[r2SCAN-D4//ωB97X-D3(BJ)] gaseous Zr(MeCp)2Me(OMe), name: methoxo(methyl)bis(methylcyclopentadienyl)zirconium (remark: not checked against measurements): vertical ionization energy = 7.36 eV, adiabatic ionization energy = 7.19 eV